cubic Ca4Po3Te (space group Pm-3m, cubic)
functional: GGA-PBEsol
remark: without LO-TO splitting
highest-frequency Γ mode without LO–TO splitting: 163 cm-1

CdHg2ZnTeS3 (space group Amm2), +2.25% shear strain between [010] and [001]
functional: Stillinger-Weber (force field)
remark: without LO-TO splitting
highest-frequency Γ mode without LO–TO splitting: 406 cm-1

rhombohedral CaNi4O8 (space group R-3m, rhombohedral), -0.5% [0001] uniaxial strain
functional: r²SCAN
remark: without LO-TO splitting
highest-frequency Γ mode without LO–TO splitting: 643 cm-1

cubic Rb2PdH6 (space group Fm-3m, cubic)
functional: LDA
remark: without LO-TO splitting
highest-frequency Γ mode without LO–TO splitting: 1975 cm-1

hexagonal Nb4GaC2P (space group P-6m2, hexagonal)
functional: PET-MAD-S 1.6 (machine-learned potential)
remark: without LO-TO splitting
highest-frequency Γ mode without LO–TO splitting: 576 cm-1

orthorhombic MgRuSn (space group Pmmm, orthorhombic)
functional: GGA-PBEsol
remark: without LO-TO splitting
highest-frequency Γ mode without LO–TO splitting: 299 cm-1

cubic ScZrRuFe (space group F-43m, cubic), -1.5% (001) biaxial strain
functional: r²SCAN
remark: without LO-TO splitting
highest-frequency Γ mode without LO–TO splitting: 277 cm-1

Na2KPO4 (space group I-42m)
functional: MACE-MPA-0 (machine-learned potential)
remark: without LO-TO splitting
highest-frequency Γ mode without LO–TO splitting: 940 cm-1

rhombohedral Bi3SbSe6 (space group R3m, rhombohedral)
functional: HSE06+D3(BJ)
remark: without LO-TO splitting
highest-frequency Γ mode without LO–TO splitting: 208 cm-1

monoclinic GeTe2 (space group P21/c, monoclinic)
functional: LDA
remark: without LO-TO splitting
highest-frequency Γ mode without LO–TO splitting: 225 cm-1

Na2Cu2SnTe4 (space group C2/m)
functional: r²SCAN
remark: without LO-TO splitting
highest-frequency Γ mode without LO–TO splitting: 181 cm-1

CdSnPAs (space group I212121), -2% biaxial strain in the (100) plane
functional: PET-OMAD-S (machine-learned potential)
remark: without LO-TO splitting
highest-frequency Γ mode without LO–TO splitting: 328 cm-1

tetragonal Cs2NbO3F (space group I4mm, tetragonal), in the unit cell of Rb2NbO3F
functional: GGA-PBEsol
remark: without LO-TO splitting
highest-frequency Γ mode without LO–TO splitting: 806 cm-1

monoclinic Na2CaHfTe4 (space group P2/m, monoclinic), -1.6% (001) biaxial strain
functional: GGA-PBEsol
remark: without LO-TO splitting
highest-frequency Γ mode without LO–TO splitting: 215 cm-1

orthorhombic CdSiPBi (space group I212121, orthorhombic), +1.2% [010] uniaxial strain
functional: GGA-PBEsol
remark: without LO-TO splitting
highest-frequency Γ mode without LO–TO splitting: 413 cm-1

orthorhombic Cu2ZnSiSe2Te2 (space group Fmm2, orthorhombic), under uniaxial strain of +2% in the [001] direction, other dimensions fixed
functional: GGA-PBEsol
remark: doubtful: differences from other cells or methods may come from unequal k-meshes, smearings or other settings; without LO-TO splitting
highest-frequency Γ mode without LO–TO splitting: 360 cm-1

Pb3CaTe4 (space group Cmmm)
functional: GFN1-xTB (tight binding)
remark: without LO-TO splitting
highest-frequency Γ mode without LO–TO splitting: 190 cm-1

trigonal LaAgCdSb2 (space group P3m1, trigonal), at 3 GPa
functional: HSE
remark: without LO-TO splitting
highest-frequency Γ mode without LO–TO splitting: 153 cm-1

tetragonal Ta3Nb2Ag (space group P4/mmm, tetragonal)
functional: SevenNet-l3i5 (machine-learned potential)
remark: doubtful: it relaxed to a cell whose proportions differ from the given one's by over 8%; without LO-TO splitting
highest-frequency Γ mode without LO–TO splitting: 195 cm-1

tetragonal Fe6InSi (space group P4/mmm, tetragonal)
functional: GGA-PBEsol
remark: without LO-TO splitting
highest-frequency Γ mode without LO–TO splitting: 346 cm-1

triclinic Cd4Hg2S4TeSe (space group P1, triclinic), +4.5% (001) biaxial strain
functional: Stillinger-Weber (force field)
remark: without LO-TO splitting
highest-frequency Γ mode without LO–TO splitting: 340 cm-1

CdHg3Te4 (space group I-42m), +4.5% shear strain between [001] and [110]
functional: r²SCAN
remark: without LO-TO splitting
highest-frequency Γ mode without LO–TO splitting: 146 cm-1

tetragonal ScCuS2 (space group P-421m, tetragonal)
functional: MACE-MPA-0 (machine-learned potential)
remark: without LO-TO splitting
highest-frequency Γ mode without LO–TO splitting: 343 cm-1

rhombohedral Ba2OsBiO6 (space group R-3, rhombohedral), at 6 GPa
functional: SevenNet-l3i5+D3(BJ) (machine-learned potential)
remark: not the ground state; without LO-TO splitting
highest-frequency Γ mode without LO–TO splitting: 738 cm-1

tetragonal Cd2SiS4 (space group I-42m, tetragonal), +2% [100] uniaxial strain
functional: GGA-PBEsol
remark: without LO-TO splitting
highest-frequency Γ mode without LO–TO splitting: 525 cm-1

Th3P4-type Zr3N4, +0.5% (110) biaxial strain
functional: PET-OMat-S (machine-learned potential)
remark: without LO-TO splitting
highest-frequency Γ mode without LO–TO splitting: 633 cm-1

tetragonal SrAu2O2 (space group I41/amd, tetragonal)
functional: LDA+U
remark: without LO-TO splitting
highest-frequency Γ mode without LO–TO splitting: 575 cm-1

orthorhombic PbTi2O5 (space group Pmmn, orthorhombic)
functional: r²SCAN
remark: without LO-TO splitting
highest-frequency Γ mode without LO–TO splitting: 870 cm-1

K2PdH6 (space group Fm-3m)
functional: MACE-MPA-0 (machine-learned potential)
remark: without LO-TO splitting
highest-frequency Γ mode without LO–TO splitting: 1951 cm-1

tetragonal HfPdNi (space group I4mm, tetragonal)
functional: GGA-PBEsol
remark: without LO-TO splitting
highest-frequency Γ mode without LO–TO splitting: 199 cm-1

cubic VRh (space group Pm-3m, cubic), in the unit cell of VCo
functional: r²SCAN
remark: without LO-TO splitting
highest-frequency Γ mode without LO–TO splitting: 260 cm-1

GaSiP (space group R3m)
functional: r²SCAN
remark: without LO-TO splitting
highest-frequency Γ mode without LO–TO splitting: 509 cm-1